Calculated properties

According to HSE06 on r2SCAN geometries, a Zn atom (bonded to 4 O; 2.59 Å from the defect) at interstitial H (charge -1; as H on metal; nearest metals Zn at 1.7 Å, Zn at 1.7 Å, Zn at 2.6 Å, Ga at 2.7 Å and Zn at 2.7 Å) in a-Ga-Zn-O (cation ratio Ga:Zn = 1:2) (remark: such values missed their lab check; a learned potential made the glass; usually not the lowest form at this charge; the sign means little, as η is near 1) has a quadrupole coupling C_Q of ⁶⁷Zn of -23.9 MHz.

At the r²SCAN level, a Zn atom (bonded to 4 O at 1.94 to 2.10 Å) in a-In–Ga–Zn–O with cation ratio In:Ga:Zn = 1:3:6 (melt-quench model no. 7, without defects) (remark: such values missed their lab check; a learned potential made the glass) shows a quadrupole coupling C_Q of ⁶⁷Zn of 24.5 MHz and a field-gradient asymmetry η of 0.33.